Crystal & Space group & Theory & Remark & Energy of mixing from Zr3Ti2Ag and Zr3V2Ag in the P4/mmm structure [meV/atom] \\
\hline
tetragonal AgTiVZr$_3$ & I4/mmm & PBEsol & doubtful: the cell and its end members may not have kept one structure & 15.96 \\